Simulation summary

With DFT-HSE06, we obtain for RbFeF6 in R-3m (on the lattice of RbRuF6) a net magnetic moment μ of 0.38 μB/atom. With DFT-HSE06, we obtain for LaSc2In3N6 in P3m1 an average volume per atom of 13.0 Å^3/atom. Calculations on Pb₂Zn₂S₃Se in R3̄m with PET-OMAD-S (machine-learned potential) yield an enthalpy of formation of -0.48 eV/atom. With r2SCAN+D3(BJ), we obtain for β-AuSe (under uniaxial strain of +0.5% in the [001] direction) a lowest optical-branch frequency at the BZ center (negative for an imaginary mode) of 53.41 cm-1. Calculations on LaInF₆ in Fm3̄m with BLYP yield a calculated direct band gap of 5.825 eV. Calculations on AuGeP in R3m with DFT-PBEsol yield a Debye temperature from elastic wave velocities of 251.9 K. With PET-OMat-S (machine-learned potential), we obtain for BaAgSn in P4/nmm an enthalpy of formation of -0.46 eV/atom. Calculations on LaAu₂ZnGa₂ in P3̄m1 with WC yield an average volume per atom of 19.6 Å^3/atom. With DFT-HSE06, we obtain for K₄IClBr₂ in I4̄ an average volume per atom of 51.6 Å^3/atom. Calculations on Cs₂CoS₂F in P3̄m1 (under uniaxial strain of +1.5% in the [0001] direction) with DFT-PBEsol yield a calculated direct band gap of 0.953 eV. With DFT-r2SCAN, we obtain for Sr3V2O6 in I4/mmm (remark: without LO-TO splitting) a highest phonon wavenumber at q = 0 (without LO–TO splitting) of 619 cm-1. With DFT-r2SCAN, we obtain for Cd3Mg3S5Te in P3m1 a lowest optical-branch frequency at the BZ center (negative for an imaginary mode) of 21.34 cm-1.